Simulation summary

## reaction Ru(dmpd)2* → Ru(CH3C(CH)CHC(CH2)CH3)(dmpd)* + H* on Ru(0001) precovered with 0.6 dmpd per nm², 1.59 nm² cell, dmpd: 2,4-dimethylpentadienyl
harmonic transition-state theory on r2SCAN+rVV10//rev-vdW-DF2 results
remark: the same calculation in rev-vdW-DF2 missed its lab check on clean surfaces' barriers; may be too fast, as any rise to the separated fragments isn't counted
log10 of the forward rate constant in s⁻¹ at 200 °C: 12.3
log10 of the forward rate constant in s⁻¹ at 300 °C: 12.5
log10 of the forward rate constant in s⁻¹ at 400 °C: 12.7

## the reaction CH3OH* → CH3O* + H* on Ir(111) precovered with 3.9 CO per nm², 1.03 nm² cell
harmonic transition-state theory on optB88-vdW//rev-vdW-DF2 results
remark: the same calculation in rev-vdW-DF2 missed its lab check on clean surfaces' barriers
log10 of the forward rate constant in s⁻¹ at 200 °C: 6.2
log10 of the forward rate constant in s⁻¹ at 300 °C: 7.3
log10 of the forward rate constant in s⁻¹ at 400 °C: 8.1
log₁₀(k_−1/s⁻¹), reverse step, per site with θ = 1 for each reacting adsorbate, T = 300 °C: 9.3

## reaction SiHOCH(CH<sub>3</sub>)<sub>2</sub>* → CH<sub>3</sub>CH(CH<sub>3</sub>)O* + SiH* on Si/Ti-terminated C54-TiSi<sub>2</sub>(131) (axes a < b < c)
harmonic transition-state theory on r2SCAN+rVV10//rev-vdW-DF2 results
remark: the same calculation in rev-vdW-DF2 missed its lab check on barriers
log10 of the forward rate constant in s⁻¹ at 200 °C: 11.4
log10 of the forward rate constant in s⁻¹ at 300 °C: 11.6
log10 of the forward rate constant in s⁻¹ at 400 °C: 11.8
log₁₀(k_−1/s⁻¹), reverse step, per site with θ = 1 for each reacting adsorbate, T = 300 °C: 8.6

## reaction Rh(hfac)(CO)2* → Rh(hfac)(CO)* + CO* on Rh(211) precovered with 5.6 NH per nm², 1.78 nm² cell, hfac: hexafluoroacetylacetonate
harmonic transition-state theory on rev-vdW-DF2 results
remark: this method missed its lab check on clean surfaces' barriers; may be too fast, as any rise to the separated fragments isn't counted
log10 of the forward rate constant in s⁻¹ at 200 °C: 12.3
log10 of the forward rate constant in s⁻¹ at 300 °C: 12.6
log10 of the forward rate constant in s⁻¹ at 400 °C: 12.8
log₁₀ of the reaction probability per gas-surface collision at 300 °C, without blocking by the layer: 0.0

## the reaction CH3CH2I* → CH2CH2I* + H* on Mo(110) precovered with 8.9 Cl per nm², 1.12 nm² cell
harmonic transition-state theory on RPBE//rev-vdW-DF2 results
remark: the barrier may be too high, as the path starts above the reactants' lowest state; the layer rearranges into a higher form than its reference, and a lower one may exist; the reactant is unbound in this method, so this means little
log10 of the forward rate constant in s⁻¹ at 200 °C: -13.8
log10 of the forward rate constant in s⁻¹ at 300 °C: -9.4
log10 of the forward rate constant in s⁻¹ at 400 °C: -6.2